DFT results

## Ga5PAs4 in Cm, neutral Ga monovacancy (V_Ga) (site 4 of 5), 30-atom cell, chemical potentials of the pure elements
MACE-MPA-0+D3(BJ) (machine-learned potential) results
defect formation energy: 2.76 eV

## GeSi4 in Cm, neutral Ge monovacancy (V_Ge) (site 1 of 2), supercell size: 30 atoms, chemical potential limit: Ge-rich
DFT (PBEsol) results
defect formation energy: 3.29 eV

## ZnSiN2 in P3m1, neutral Si vacancy, 36-atom cell, from the pure elements
PET-OMat-S (machine-learned potential) results
defect formation energy: 4.20 eV

## CdZn3O4 in P3m1, neutral Cd-on-Zn antisite (Cd_Zn) (site 2 of 3), 32-atom cell, chemical potentials of the pure elements
DFT (PBEsol) results
defect formation energy: 1.11 eV